LAK on r2SCAN geometries gives an O atom (bonded to 4 In at 2.11 to 2.48 Å) in non-crystalline In–Ga–Zn oxide with [In]:[Ga]:[Zn] = 10:1:1 (defect-free, quenched sample 7) (remark: such values missed their lab check; a learned potential made the glass) a quadrupole coupling C_Q of ¹⁷O of 1.75 MHz.

r²SCAN predicts that an O atom (bonded to 1 In and 3 Zn; 2.78 Å from the defect) at interstitial H (charge -1; as a hydroxyl; nearest metals Zn at 2.3 Å, Zn at 2.4 Å, Ga at 2.7 Å, Zn at 2.9 Å and Ga at 3.0 Å) in non-crystalline In–Ga–Zn oxide with [In]:[Ga]:[Zn] = 2:1:3 (remark: such values missed their lab check; a learned potential made the glass; it may ionize in a larger cell; metals trap two of the electrons, and in HSE06 such forms are almost never as stable as charge +1) has a quadrupole coupling C_Q of ¹⁷O of 2.52 MHz and a field-gradient asymmetry η of 0.67.

HSE06 on r2SCAN geometries predicts that an O atom (bonded to 1 In, 1 Ga and 2 Zn; 3.03 Å from the defect) at an O vacancy holding one H (charge -1; as H on metal; the missing O was bonded to 3 In and 1 Zn; nearest metals In at 1.8 Å, In at 2.1 Å, Zn at 2.2 Å, In at 2.3 Å and Ga at 3.2 Å) in amorphous In-Ga-Zn oxide (In:Ga:Zn = 2:1:1) (remark: such values missed their lab check; a learned potential made the glass; it may ionize in a larger cell; metals trap two of the electrons, and in HSE06 such forms are almost never as stable as charge +1) has a quadrupole coupling C_Q of ¹⁷O of 4.57 MHz.

LAK on r2SCAN geometries gives an O atom (bonded to 3 In and 1 Ga; 3.22 Å from the defect) at an O vacancy (charge +2; the missing O was bonded to 3 In and 1 Ga; nearest metals In at 2.1 Å, Ga at 2.2 Å, In at 2.3 Å, In at 2.6 Å and Ga at 3.4 Å) in amorphous In-Ga-O with In:Ga = 1:1 (remark: such values missed their lab check; a learned potential made the glass) a quadrupole coupling C_Q of ¹⁷O of 3.91 MHz.